DFT-PBEsol gives Rb2AuBi (Cmcm) an isotropic shear modulus μ (Hill approximation) of 5.82 GPa, an E_VRH of 15.38 GPa, a Poisson's ratio ν_H in the Hill approximation of 0.322, a longitudinal sound velocity v_l (polycrystalline) of 1.879 km s⁻¹ and an aggregate shear-wave velocity V_S of 0.964 km s⁻¹.
DFT-PBEsol gives Ni9CuAg2 (No. 12) (remark: doubtful: it relaxed to a cell whose proportions differ from the given one's by over 8%) a density of states within about 0.4 eV of the Fermi energy of 1.305 states/eV per atom, a near-E_F spin polarization of -61.05 %, an isotropic shear modulus μ (Hill approximation) of 74.76 GPa, an E_VRH of 198.9 GPa, an ω_max(Γ) of the simulation cell of 294.4 cm-1 and a highest spin moment of any atom of 0.689 Bohr magnetons.
HSE12s predicts that Ca2ZrSnN4 (No. 10) (at 4 GPa) has a theoretical energy band gap of 2.36 eV.
SG4 gives GaAlAsSb (No. 25) (-2.4% biaxial strain in the (001) plane) a V/N of 25.0 Å^3/atom.